Computed values

We ran HSE06 on the oxygen vacancy (V_O) in thortveitite (Sc₂Si₂O₇) (2c lattice site at (0, 0, 0.5) in reduced coordinates) (remark: further charges may be stable) and found that its ε(+2/0) − E_v is 3.94 eV and its E_c − ε(+2/0) is 2.45 eV.
We ran r2SCAN on the (100) surface of AlCo₆Fe₅ (space group Immm, orthorhombic) (AlCo6Fe5-terminated, with AlCo6Fe5 beneath) and found that its tensile surface stress τ averaged over in-plane directions is 2.3 N/m.
When the (100) surface of krieselite (Al₂GeO₄F₂) (terminated by half a plane of O₂F₄, with 2 Al beneath, from the bulk band edges) is calculated with r2SCAN, the valence band maximum below the vacuum level is 10.38 eV.
We ran r2SCAN with HSE06 band edges on Mg on Al's site in chalcopyrite CuAlS2 (space group I-42d) (in the growth that favours it most) and found that its formation energy E_f of the defect with charge 0 for a Fermi level at the top of the valence band is 1.23 eV and its formation energy E_f of the defect with charge -1 for a Fermi level at the top of the valence band is 1.35 eV.
We ran r2SCAN with HSE06 band edges on the calcium vacancy (V_Ca) in Ca₃Si₈P₁₄ (space group P2₁/c, monoclinic) (Wyckoff 4e, x = 0.33, y = 0.15, z = 0.83) (remark: further charges may be stable) and found that its ZPL energy for electron capture by the -1 charge state is 1.01 eV, its relaxation energy E_rel (electron capture, initial charge -1) is 0.12 eV, its ⟨ħω⟩ (e⁻ capture, initial q = -1) is 31 meV, its lower bound to the Huang-Rhys S factor for electron capture at a centre in charge state -1 is 4.0, its classical NMP barrier (e⁻ capture, initial charge state -1) is 1.60 eV and its luminescence band maximum for radiative capture of an electron by the defect with charge -1 is 0.89 eV.
When the neutral vanadium vacancy (Vac_V) in CoVB₃ (space group Cmcm, orthorhombic) (V-rich chemical potentials) is calculated with r2SCAN, the unrelaxed E_form is 3.01 eV and the change in net magnetisation is 0.0 μB.
When substitutional nitrogen on the oxygen site (N_O) in WCaO₄ (space group I4₁/a, tetragonal) is calculated with r2SCAN with HSE06 band edges, the number of unpaired spins in charge state +3 is 0.00, the number of unpaired spins in charge state +2 is 1, the number of unpaired spins in charge state +1 is 0.00, the number of unpaired spins in charge state 0 is 1 and the number of unpaired spins in charge state -1 is 0.00.
When Pt₃Ba₂O₈ (space group C2/m, monoclinic) is calculated with r2SCAN, the closest Pt–O contact distance is 2.01 Å and the closest Ba–O contact distance is 2.51 Å.
We ran HSE06 on a uranium-on-cadmium antisite defect (U_Cd) in U₃CdNa₄N₈ (space group R-3m, rhombohedral) and found that its ε(+4/+3) − E_v is 0.42 eV and its E_c − ε(+4/+3) is 1.86 eV.
We ran r2SCAN on the (011) surface of Ca₂P₂S₆ (space group P2₁/c, monoclinic) (CaS-terminated, with 4 S beneath) and found that its surface energy is 0.26 J m⁻².
We ran HSE06 on substitutional nitrogen on the oxygen site (N_O) in cristobalite-type GeO₂ (space group P4₁2₁2, tetragonal) and found that its ε(+1/0) − E_v is 1.23 eV, its E_c − ε(+1/0) is 4.22 eV, its ε(0/-1) − E_v is 3.50 eV and its E_c − ε(0/-1) is 1.95 eV.
When the (010) surface of CuCsS₄ (space group P2₁2₁2₁, orthorhombic) (S-terminated, with S (out of CsS), Cs (out of CsS) and CuS beneath) is calculated with r2SCAN+rVV10, the perpendicular relaxation of the outermost sulfur atoms away from the slab's central plane is -0.02 Å.
When the (100) surface of orthorhombic perovskite InYO₃ (terminated by 2 O, with YO beneath) is calculated with r2SCAN, the calculated forbidden gap width at the crystal surface is 2.51 eV.
When a random mixed crystal of Fe₀.₇₅Co₀.₂₅B (space group Pnma, orthorhombic) is calculated with r2SCAN, the volume is 8.0 Å^3/atom.
When substitutional copper on the gallium site paired with substitutional magnesium on the gallium site (Cu_Ga–Mg_Ga) in GaAs is calculated with r2SCAN, the E_b for Cu_Ga× + Mg_Ga′ → (Cu_Ga–Mg_Ga)′ (positive means attraction) is -0.03 eV, the E_b for Cu_Ga′ + Mg_Ga′ → (Cu_Ga–Mg_Ga)′′ (positive means attraction) is -0.18 eV and the E_b for Cu_Ga′′ + Mg_Ga′ → (Cu_Ga–Mg_Ga)′′′ (positive means attraction) is -0.57 eV.
We ran r2SCAN on a random alloy of Zn0.75Mg0.25O (space group P63mc) and found that its volume is 11.8 Å^3/atom.